Simulation summary

* In3Al2P4As (Imm2): PBEsol polycrystalline longitudinal elastic wave velocity vl 5.345 km s⁻¹, polycrystalline shear wave velocity 2.918 km s⁻¹, Debye temperature from elastic constants 337.1 K
* TiMo3S6Te2 (P1), neutral Te interstitial, 24-atom cell, from the pure elements: rVV10 (remark: doubtful: the cells may differ in a second way, such as a distortion that only some of them made, so their differences needn't come from the stated change) formation energy 3.06 eV
* AgCrTe2 (R-3m): CHGNet 0.3.0 (machine-learned potential) cell volume per atom 28.6 A^3/atom
* Al6 As3 Ga2 N4 Sb1 (No. 8): PBEsol cell volume per atom 16.4 A^3/atom
* VNi2Zn (P4/mmm), (110) surface, 5.4 Å film: LDA (remark: doubtful: it includes the strain energy of another functional's geometry) surface energy 2.57 J m-2
* Sr2BiNbO6 (R3), neutral O vacancy (4-fold site), 30-atom cell: HSE06 calculated largest spacing between adjacent energy levels near the Fermi level 1.747 eV, calculated ε(lowest unoccupied) − ε(highest occupied) 1.658 eV
* rubidium trichlorostannate (No. 11), (1 0 0) facet, t_film = 11.0 Å: MACE-MPA-0+D3(BJ) (machine-learned potential) surface energy 0.22 J m-2
* Co₂NiTe₆ (cobalt nickel telluride) (No. 162): LDA lowest Γ-point phonon frequency excluding acoustic modes (imaginary reported as negative) 95.98 cm-1
* Hf4AlGe7 (C2), Si substituting for Al, 1 in 4: HSE06 N(E) within ~0.4 eV of EF 0.174 states/eV per atom
* InBiO₄ (indium bismuth oxide) (No. 65), sulfur dopant on an oxygen site (next to 2 Bi and 1 In), 1-in-16 replacement: LDA (remark: doubtful: it includes the strain energy of another functional's geometry) energy of substitution 2.72 eV
* Br2 C1 N2 Pb2 (No. 12): PBEsol E_form -0.44 eV atom⁻¹
* SrZnF₄ (strontium zinc fluoride) (No. 88), (0 0 1) facet, t_film = 11.6 Å: PBEsol ionization potential (IP) 8.05 eV
* Y₅InSe₄ (yttrium indium selenide) (No. 87): PBEsol E_form -1.59 eV atom⁻¹
* Fe-Ni-Au compound FeNiAu₂ (No. 99), neutral gold vacancy (next to 8 Au, 1 Fe and 4 Ni), 32-atom host supercell: PBEsol N(E) within ~0.4 eV of EF 0.806 states/eV per atom, near-EF spin polarization -58.17 %, largest on-site spin moment 2.881 μB
* As2 In4 N1 P1 (No. 111), neutral indium vacancy, pure-element reservoirs, 32-atom supercell: PET-OMat-S (machine-learned potential) formation energy 2.84 eV
* ZrPdIn2 (P4/mmm), (110) surface, 9.1 Å film: MVS vacuum work function 4.17 eV